Calculated properties

Zr3Si3N8 (space group R3), neutral N vacancy (next to 2 Si), 28-atom cell | r2SCAN meta-GGA | cell spin magnetic moment 0.999 Bohr magnetons | largest atomic spin magnetic moment 0.106 Bohr magnetons